Calculated properties

Crystal, Case, Theory, Remark, Result
a-Si3N4 surface at coverages of 4.3 nm⁻² for NH2 and 4.3 nm⁻² for NH, "etch step (*N)3SiF + HCl(g) → (*N)2SiClF + *NH (HCl breaking the Si-N back bond), Si site with initial bond lengths Si-F 1.61 Å and Si-N 1.74, 1.74, 1.75 Å, breaking the 1.74 Å bond, 1.16 nm² cell", HSE06-D3(BJ)//r2SCAN+rVV10, "not checked against measurements; a proton is already shared or passed in the adsorbed state; one patch of a glass that a learned potential made; one site of one small amorphous model; the surface is metastable, as it has a lower form", adsorption energy ΔE_ads of the unreacted species (more negative = more strongly bound) -1.12 eV
α-cristobalite SiO2(101) surface with 4.9 single silanol groups/nm², "reaction O-H* + W(NtBu)2(NMe2)2 → O-W(NtBu)(NHtBu)(NMe2)2* (addition across a double bond), 1.63 nm² supercell", RPBE//r2SCAN+rVV10, not checked against measurements, "binding energy of the reactant to the surface (negative if bound) 0.44 eV; ΔE_rxn (separated reactants → product) 0.71 eV; ΔE_rxn relative to the separated reactants, best site found 0.64 eV"
H-covered Ge(001)-2×1, "reaction GeH3SiH3(g) + H* → SiH3* + GeH4(g) (exchange with a surface group; the molecule's Si atom gives one of its own H atoms to the leaving group, and takes the surface's) at a surface Ge atom, 2.56 nm² cell", ωB97M-V//r2SCAN+rVV10 with a CCSD(T) cluster correction, not checked against measurements, "E_ads of the unreacted molecule (negative = bound) -0.50 eV; net reaction energy including product desorption, from separated reactants to separated products -0.33 eV; energy of the adsorbed products relative to the separated reactants, before desorption -0.56 eV; energy required to desorb the gaseous product 0.24 eV"
clean Si(111)-2×2 with adatoms, "reaction H2S(g) → SH* + H* (dissociative adsorption; SH goes to the Si adatom and H to the Si rest atom) at an adatom and the nearest rest atom (bare Si and bare Si), 1.54 nm² cell", rev-vdW-DF2//r2SCAN+rVV10, not checked against measurements, E_ads of the unreacted molecule (negative = bound) -0.36 eV; ΔE_rxn from the separated reactants to the product -2.08 eV
bare InN(10-10), "reaction NH2N(CH3)2(g) → NH2* + N(CH3)2* (dissociative adsorption; NH2 goes to the In atom and N(CH3)2 to the N atom) at two bonded surface atoms (bare In and bare N), 1.61 nm² surface cell", r2SCAN+rVV10, not checked against measurements; a carrier lies partly on the slab's underside, E_ads of the unreacted molecule (negative = bound) -2.07 eV; ΔE_rxn from the separated reactants to the product -2.34 eV
fluorine-passivated α-Al2O3(0001) with 15.3 fluorine atoms per nm², "ligand transfer F* + TiCl4 → Cl* + TiFCl3, which hands Cl to a top Al atom (originally bonded to 3 O and 3 F; already with 2 Cl in place of as many F), 1.37 nm² surface cell", RPBE//r2SCAN+rVV10, not checked against measurements, "adsorption energy E_ads prior to reaction, with negative values for exothermic adsorption 0.23 eV"